HfWSe4Cl2 (C2); a fit to the RPA's screening (on r2SCAN's bands); range-separation parameter of the model dielectric function: 1.26 Å⁻¹
orthorhombic ZnBeS₂ (No. 33); a fit to the RPA's screening (on r2SCAN's bands); range-separation parameter of the model dielectric function: 1.31 Å⁻¹
triclinic Si₂As₂H₇ (No. 2); a fit to the RPA's screening (on r2SCAN's bands); range-separation parameter of the model dielectric function: 1.11 Å⁻¹
monoclinic BaYAgSeS₂ (No. 11); a fit to the RPA's screening (on r2SCAN's bands); range-separation parameter of the model dielectric function: 1.26 Å⁻¹
hexagonal Al₂W₃N₆ (No. 193); a fit to the RPA's screening (on r2SCAN's bands); range-separation parameter of the model dielectric function: 1.49 Å⁻¹
1T-HfS₂; a fit to the RPA's screening (on r2SCAN's bands); range-separation parameter of the model dielectric function: 1.30 Å⁻¹
SrCa2Pb4S7 (C2/m); a fit to the RPA's screening (on r2SCAN's bands); range-separation parameter of the model dielectric function: 1.22 Å⁻¹
α-CdIn₂Se₄; a fit to the RPA's screening (on r2SCAN's bands); range-separation parameter of the model dielectric function: 1.18 Å⁻¹
rhombohedral NaTl₂Ba(BO₃)₃ (No. 146); a fit to the RPA's screening (on r2SCAN's bands); range-separation parameter of the model dielectric function: 1.36 Å⁻¹
chalcopyrite ZnSiAs₂ (No. 122); a fit to the RPA's screening (on r2SCAN's bands); range-separation parameter of the model dielectric function: 1.22 Å⁻¹